First-principles data

1. amorphous InGaZnO4 with a low mass density of 5.24 g cm⁻³, Zn atom (bonded to 4 O at 1.85 to 2.10 Å), defect-free, quenched sample 4: HSE06 on r2SCAN geometries (remark: such values missed their lab check; a learned potential made the glass) quadrupole coupling C_Q of ⁶⁷Zn 29.2 MHz